First-principles data

1. orthorhombic Ba$_5$Bi$_3$O [Pnma], gap: HSE06, wavelength: 248, period: 100, width: 30, height: 150: r2SCAN+rVV10, with independent particles film's refractive index n at 248 nm 1.60, film's extinction coefficient k at 248 nm 1.80
2. CuMgVO4 [Cmcm], gap: G0W0, wavelength: 248, period: 100, width: 30, height: 150: r2SCAN with the gap of G0W0 from r2SCAN, with independent particles film's refractive index n at 248 nm 1.79, film's extinction coefficient k at 248 nm 0.57